Simulation summary

[LDA] polar orthorhombic (Pca21) HfO2 with Al on 3.12% of the cation sites and Nb on 3.12% of the cation sites, fully relaxed, single Hf30AlNbO64 SQS (remark: not checked against measurements): a = 5.179 Å, cell parameter b = 4.961 Å, unit-cell parameter c = 4.986 Å
[HSE06 on r2SCAN geometries] a-InGaO (In:Ga = 1:5), In atom (bonded to 6 O; 3.90 Å from the defect) at an O vacancy (charge +2; the missing O was bonded to 3 Ga; nearest metals Ga at 2.0 Å, Ga at 2.2 Å, Ga at 2.3 Å, Ga at 3.2 Å and Ga at 3.9 Å) (remark: such values missed their lab check, which had only other elements; a learned potential made the glass): nuclear quadrupole interaction constant C_Q(¹¹⁵In) = 165 MHz
[r2SCAN with HSE06 band edges] CuAu-ordered Ga0.5Al0.5As, tantalum at an interstitial site, ordered alloy, elemental reference states for all atomic chemical potentials (remark: a lower state may be missing; not checked against measurements): E_form (E_F at midgap) = 3.71 eV, preferred defect charge q with the electron chemical potential at mid-gap = 1 e
[HSE06 on r2SCAN+rVV10 geometries] wurtzite Al0.75Sc0.25N with 6.25% Mg on the cation sublattice compensated by V_N on 2.08% of N sites, unstressed, one Al33Sc12Mg3N47 SQS, uniform polarity inversion across the flat-layer hexagonal state (remark: not checked against measurements): switching barrier E_b = 90.4 meV per formula unit
[r2SCAN+rVV10] α-cristobalite SiO2(101) with 4.9 single silanols per nm², band of the O-H stretch of weakly hydrogen-bonded OH bonded to Si (2 modes per cell) at the reacting site before the step O-HfCl3* + H2O → O-HfCl2(OH)* + HCl (earlier: HfCl4 binds at O-H and loses Cl as HCl), 1.6 nm² cell: ⟨d⟩ of the stretching bonds = 0.963 Å, axial component of the bond's Cartesian interatomic force constant = 49.1 eV/Å², hydrogen-bond length from H to Cl or O = 2.54 Å
[harmonic transition-state theory on rev-vdW-DF2] the reaction SiI3OC(CH3)(CHC(CH3)(O))* → SiI2OC(CH3)(CHC(CH3)(O))* + I* on Co/Si-terminated CoSi(100) (remark: this method missed its lab check on barriers; an adsorbate has partly split): log10 of the reverse rate constant in s⁻¹ at 300 °C, per site at unit coverages = -4.0
[B3LYP-D4/C-PCM] third intermediate in the aqueous cleavage of the Si-N bond of Si(OH)3-NHSiH3 (a cluster model of silicon nitride) by HO2⁻ (keeping its O-O bond), 3 further explicit waters, etchant at 1 mol/L, associative path; at this point: adduct: Si–N distance to the leaving group = 2.083 Å
[r2SCAN+rVV10] amorphous Al2O3 with 7.2 OH per nm², full inhibitor layer of pyridine (bound by pyridine → pyridine*), 1.11 nm² cell, 0.9 molecules per nm² (remark: one more molecule would fit; one patch of a glass that a learned potential made; the slab has a lower form): top of the occupied states of the slab on the absolute (vacuum) energy scale = -5.70 eV, LUMO energy of the slab relative to the vacuum level = -2.05 eV
[harmonic transition-state theory on RPBE//rev-vdW-DF2] the reaction cyclo[CCCH2CHCCHCH2CH]* + O* → cyclo[CCCH2CHCCCH2CH]* + OH* on Ir(111) (remark: a much lower path may exist): log10(k_f/s⁻¹) at 200 °C, per site at unit coverages = -0.6, log10(k_f/s⁻¹) at 300 °C, per site at unit coverages = 1.9, log10(k_f/s⁻¹) at 400 °C, per site at unit coverages = 3.6, log10 of the reverse rate constant in s⁻¹ at 300 °C, per site at unit coverages = 2.9
[transition-state theory on ωB97M(2)//PBE0-D3(BJ)] gas-phase reaction Pd(dmap)2 + H2O → Pd(OH)(dmap) + Hdmap, dmap: 1-dimethylamino-2-propoxo (remark: not checked against measurements; the saddle lies below the separated products; the barrier from the reactants' complex may be much higher): log10(k′/s⁻¹), with k′ the pseudo-first-order rate constant at 100 Pa co-reactant and 200 °C = -10.1, log10(k′/s⁻¹), with k′ the pseudo-first-order rate constant at 100 Pa co-reactant and 300 °C = -6.5, log10(k′/s⁻¹), with k′ the pseudo-first-order rate constant at 100 Pa co-reactant and 400 °C = -4.0
[r2SCAN+rVV10] Si0.5Ge0.5(100)-(2×1):H (one H bonded to each dimer atom), band of the Si-H stretch of SiH bonded to Ge and two Si (mixed with the Si-H stretch of SiH bonded to two Ge and Si; one mode per cell), cell area 1.2 nm² (remark: one random arrangement of the alloy): ⟨d⟩ of the stretching bonds = 1.492 Å, axial component of the bond's Cartesian interatomic force constant = 16.1 eV/Å², proportion of the band due to the named motion = 60 %
[rev-vdW-DF2] substitutional N at the Mo site 5.0 Å below the Si-terminated (112) surface of tetragonal MoSi2, structural relaxation displaces nitrogen from the site: vertical position of N above the clean surface's outermost atoms = -4.53 Å, off-centre displacement of the nitrogen atom = 1.26 Å, shortest N–Si distance = 1.76 Å, Bader net atomic charge Q(N) = -2.30 e, largest shift in a host atom's position = 0.59 Å
[ωB97M-V/SMD//B3LYP-D4] aqueous cleavage of the Si-O bond of Si(OSiH3)2(SiH3)-OSiH3 (a cluster model of silicon's native oxide) by OH⁻, 3 extra explicit H2O, [etchant] = 1 M, associative pathway (remark: this method missed its lab check): overall free-energy barrier ΔG‡ (25 °C, largest climb from the reactants or any earlier minimum) = 41.4 kJ mol⁻¹, log10 of the per-bond transition state theory rate in s⁻¹ at 25 °C in 1 M etchant = 5.5, log10 k_Eyring (second order, per bond, k in L mol⁻¹ s⁻¹, dilute limit, 25 °C) = 5.5
[r2SCAN] amorphous phase of In-Ga-Zn-O with 5:1:3 cation stoichiometry, In atom (bonded to 5 O; 3.33 Å from the defect) at an O vacancy (charge +2; the missing O was bonded to 2 In and 2 Zn; nearest metals In at 2.4 Å, Zn at 2.5 Å, Zn at 2.5 Å, In at 2.7 Å and Zn at 3.0 Å) (remark: not checked against measurements; a learned potential made the glass; without the cell's charged background, about 0.2 eV higher per unit of positive charge; with the core hole its sign may differ): initial-state ΔBE(In 1s) vs. the In mean in the defect-free film = -0.05 eV, In 1s binding energy shift without final-state effects, relative to the same atom in the absence of the defect = 0.37 eV
[rev-vdW-DF2] bare Cu2O(111), ordered monolayer of the carboxylic acid C13H10O2 (R-COOH → RCOO* + H*, R = biphenyl-4-yl, H* on a surface anion), 3.23 molecules per nm², 1 per cell (remark: this kind of calculation missed its lab check; such tilts were far too large; a non-stoichiometric surface may be more stable; protons moved, so the layer isn't quite the equation's product; includes a rearrangement of the surface): chain tilt angle from the surface normal = 44 deg
[transition-state theory on rev-vdW-DF2//r2SCAN+rVV10] bare (110) face of molybdenum, dicarbonyl(methylcyclopentadienyl)(nitrosyl)molybdenum adsorbed on a full inhibitor layer of acetylacetone (enol) (bound by Hacac → C5H7O2* + ½ H2; 3.3 per nm²), supercell area 1.54 nm², p_gas = 10 Pa (remark: not checked against measurements; with estimated vibrations): log10 of the equilibrium fractional coverage by the intact molecule at 250 °C, ignoring reactions = -9.6
[r2SCAN] rock-salt AlN with 12.5% Ge substitution and 4.17% compensating cation vacancies (both per cation site), fully relaxed, single Al40Ge6N48 SQS (remark: not checked against measurements): a = 4.056 Å
[PBEsol on rescaled r2SCAN geometries (VASP)] cubic gallium(III) phosphide [F-43m, #216], Si substituting for Ga at the (111) coherent twin boundary, rotational twin, charge state +1 (remark: not checked against measurements; uncertain by about 0.005 eV from the potential step across the fault): dopant segregation energy at the site closest to the fault plane, taken from the side of the polar fault with the lower dopant energy, negative values meaning segregation is favored = 0.010 eV, minimum segregation energy over sites near the planar fault, for the side of the polar fault on which the defect has the lower energy, negative if bound to the fault = -0.015 eV
[PBEsol (partly with r2SCAN force constants) + T-matrix and Boltzmann transport] wurtzite aluminum nitride [P63mc, #186], lithium substitutional on aluminum, charge state -2, free-carrier scattering neglected, defect concentration 1 × 10²⁰ cm⁻³, directionally averaged (remark: the same calculation in r2SCAN missed its lab check on dopants that give free carriers; the defect's scattering is probably a little low): lattice thermal conductivity at room temperature with a boundary scattering length of 20 nm = 29.7 W m-1 K-1, lattice thermal conductivity at room temperature with a boundary scattering length of 100 nm = 68.1 W m-1 K-1, lattice thermal conductivity at room temperature with a boundary scattering length of 1000 nm = 130 W m-1 K-1
[CCSD(T)//ωB97X-D3(BJ)] gaseous BCl2(NH2), name: aminodichloroborane (remark: not checked against measurements; the ion is at best metastable): vertical detachment energy of the anion = 0.69 eV
[scalar-relativistic LDA] free pair of neutral helium and tantalum atoms, different orbitals for different spins, lowest state found (remark: unlike r2SCAN's): net number of unpaired spins at a separation of 0.4 Å = 3, net number of unpaired spins at a separation of 0.6 Å = 1, net number of unpaired spins at a separation of 0.7 Å = 1, net number of unpaired spins at a separation of 0.8 Å = 1, net number of unpaired spins at a separation of 0.9 Å = 1, net number of unpaired spins at a separation of 1 Å = 1
[r2SCAN] orthorhombic titanium monosilicide [Pnma, #62], nickel substitutional on titanium (remark: not checked against measurements): E_f − E_f,min for Ni sites, Ti-rich limit bounded by zero native defect formation energy = 4.36 eV, E_f − E_f,min for Ni sites, Si-rich limit bounded by zero native defect formation energy = 0.00 eV, ΔE_f relative to the most stable Ni site (midpoint chemical potentials) = 0.85 eV
[ωB97M-V//ωB97X-D3(BJ)] gas-phase dissociation ZnCpCl⁻ (rearranged) → ZnCl + Cp⁻ (remark: not checked against measurements): fragmentation energy at 0 K = 1.75 eV
[r2SCAN+rVV10] B1 CaO, stress-free, space group Fm-3m (remark: not checked against measurements): average Ca–ligand bond length = 2.388 Å, Ca-site ECoN = 6